Simulation summary

[DFT-r2SCAN] amorphous InGaZnO4 of low density (5.24 g/cm³), In atom (bonded to 5 O; 3.64 Å from the defect) at an O vacancy holding two H (charge +2; as one H on metal and a hydroxyl; the missing O was bonded to 1 In, 1 Ga and 1 Zn; nearest metals Ga at 1.6 Å, Zn at 2.0 Å, Zn at 3.0 Å, In at 3.0 Å and In at 3.6 Å) (remark: not checked against measurements; a learned potential made the glass; without the cell's charged background, about 0.2 eV higher per unit of positive charge; with the core hole its sign may differ): ΔEB(In 1s, initial state) with respect to the pristine-film In average = 0.11 eV, initial-state indium 1s core-electron binding energy minus that of the same atom without the defect = 0.08 eV